Compound; System; Functional; Remark; Shortest bond from adsorbate S to surface Re [Å]
H₂S on clean Re(0001); coverage 0.95 per nm², intact; RPBE; at best metastable, as a reacted form is lower in r2SCAN+rVV10; 2.44